Formula  Symmetry  Theory  Remark  Alloy formation enthalpy from the Fm-3m parent compounds Cs2RuBr6 and Cs2RuCl6 [meV atom⁻¹]
RuCs2Br2Cl4  No. 139  MACE-MPA-0 (machine-learned potential)  doubtful: the cell and its end members may not have kept one structure  2.217